Calculated properties

DFT (r2SCAN) predicts that Mg$_7$MoO$_4$(O$_2$)$_6$ (space group P1, No. 1) has a volume per atom of 9.8 Å³ per atom.

DFT (r2SCAN) predicts that the (201) surface of NbSi15B8P8 (space group C2) (remark: may be polar) has a surface formation energy of 1.70 J m-2.